{"formula": "Y2SeH4", "sg": "R-3m", "case": "on the lattice of Y2SH4", "xc": "GGA-PBEsol", "remark": "doubtful", "static dielectric constant ε_0": 16.2}
{"formula": "SBr", "sg": "Aea2", "case": "pressure: 2 GPa", "xc": "LDA", "remark": "doubtful: it relaxed to a cell whose proportions differ from the given one's by over 8%", "lowest ω_opt(Γ) (< 0 if imaginary) [1/cm]": 41.86}
{"formula": "Cs2KCoH6", "sg": "Fm-3m", "xc": "r2SCAN+rVV10", "cell volume per atom [Å³ per atom]": 15.8}
{"formula": "HgAu2GeTe4", "sg": "I-42m", "case": "lattice fixed to that of Au2HgSiTe4", "xc": "GGA-PBEsol", "lowest ω_opt(Γ) (< 0 if imaginary) [1/cm]": 12.63}